DFT results

Within DFT (PBE), trigonal ordered Cd$_{0.5}$Hg$_{0.5}$Te (P3m1, no. 156) (P3m1-type order, 25% pairs of dissimilar atoms) is found to have an energy relative to the P3m1 order with 38% unlike pairs of -0.717 meV/atom.
Within DFT (r2SCAN), trigonal ordered Ga$_{0.375}$Al$_{0.625}$N (P3m1, no. 156) (P3m1-type order, 12% pairs of dissimilar atoms) (remark: doubtful: it includes the strain energy of another functional's geometry) is found to have an energy relative to the P3m1 order with 38% unlike pairs of -0.990 meV/atom.
trigonal HfSSe (P3m1, no. 156) (P3m1-type order, 50% pairs of dissimilar atoms) was studied in MACE-MPA-0+D3(BJ) (machine-learned potential), where its energy relative to the P3m1 order with 38% unlike pairs equals -7.018 meV/atom.
Within DFT (r2SCAN), trigonal ordered Mg$_{0.5}$Zn$_{0.5}$O (P3m1, no. 156) (P3m1-type order, 25% pairs of dissimilar atoms) (remark: doubtful: it includes the strain energy of another functional's geometry) is found to have an energy relative to the P3m1 order with 38% unlike pairs of 1.456 meV/atom.
GaAlP2 (P3m1) (P3m1 order with 12% unlike pairs) was studied in PBE+D3(BJ) (remark: doubtful: it includes the strain energy of another functional's geometry), where its energy relative to the P3m1 order with 38% unlike pairs equals -1.292 meV/atom.